Simulation summary

* cubic indium arsenide (F4̄3m), [100] tensile test at a constant confining pressure of 4 GPa, other stresses relaxed, stress and strain measured from the hydrostatically compressed state: r2SCAN lowest phonon frequency (over a small supercell's wavevectors without the translations, negative if imaginary, at 17.5% tensile strain) 1.08 THz
* hexagonal zinc oxide (P6₃mc), wurtzite, [21̄1̄0] tension at a fixed hydrostatic pressure of 4 GPa, other stress components relaxed, stress and strain relative to the hydrostatic state: r2SCAN lowest phonon frequency (over a small supercell's wavevectors without the translations, negative if imaginary, at 15% tensile strain) 1.93 THz
* cubic ruthenium monosilicide (Pm3̄m), uniaxial tension along [100] superimposed on a constant hydrostatic tensile stress of 2 GPa, other stress components relaxed, stress and strain relative to the hydrostatic state: r2SCAN (remark: past the first instability in r2SCAN) lowest phonon frequency (over a small supercell's wavevectors without the translations, negative if imaginary, at 8.8% tensile strain) -1.18 THz
* cubic nickel monoaluminide (Pm3̄m), tensile axis ∥ [210], all other σ_ij = 0: r2SCAN lowest phonon frequency (over a small supercell's wavevectors without the translations, negative if imaginary, at 22.5% tensile strain) 3.14 THz, lowest phonon frequency (over a small supercell's wavevectors without the translations, negative if imaginary, at 27.5% tensile strain) 1.30 THz
* orthorhombic zirconia (Pca2₁), polar orthorhombic, axes b < c < a, uniaxial tension along [001], other stresses relaxed: r2SCAN lowest phonon frequency (over a small supercell's wavevectors without the translations, negative if imaginary, at 7.5% tensile strain) 3.12 THz
* tetragonal tin dioxide (P4₂/mnm), rutile structure, uniaxial tensile stress along [001]: r2SCAN lowest phonon frequency (over a small supercell's wavevectors without the translations, negative if imaginary, at 15% tensile strain) 2.12 THz, lowest phonon frequency (over a small supercell's wavevectors without the translations, negative if imaginary, at 20% tensile strain) 0.62 THz
* hexagonal tantalum nitride (P6̄2m), ε structure, shear loading along [0001] on (112̄0), remaining stress components relaxed to zero: r2SCAN lowest phonon frequency (over a small supercell's wavevectors without the translations, negative if imaginary, at 17.5% shear strain) 3.20 THz
* orthorhombic disilicon dinitride oxide (Cmc2₁), sinoite-type, c < b < a setting, (001)[010] shear, all other stress components relaxed: r2SCAN lowest phonon frequency (over a small supercell's wavevectors without the translations, negative if imaginary, at 21% shear strain) 4.74 THz
* MoP (P-6m2), WC-type structure, in shear on (10-10) along [-12-10], other stresses relaxed: r2SCAN lowest phonon frequency (over a small supercell's wavevectors without the translations, negative if imaginary, at 21% shear strain) 1.35 THz
* hexagonal Al₃Ir (P6₃/mmc), Na₃As-type phase, stretched in the [0001] direction under uniaxial stress conditions: r2SCAN lowest phonon frequency (over a small supercell's wavevectors without the translations, negative if imaginary, at 12.5% tensile strain) 1.00 THz
* cubic cadmium telluride (F4̄3m), (100) biaxial tension, equal in-plane strains, zero out-of-plane normal stress: r2SCAN (remark: past the first instability in r2SCAN) lowest phonon frequency (over a small supercell's wavevectors without the translations, negative if imaginary, at 20% biaxial strain) -0.14 THz, lowest phonon frequency (over a small supercell's wavevectors without the translations, negative if imaginary, at 22% biaxial strain) -1.09 THz, lowest phonon frequency (over a small supercell's wavevectors without the translations, negative if imaginary, at 24% biaxial strain) -1.32 THz
* hexagonal zirconium (P6₃/mmc), fully relaxed (0001)[11̄00] shear deformation: r2SCAN lowest phonon frequency (over a small supercell's wavevectors without the translations, negative if imaginary, at 15.8% shear strain) 1.19 THz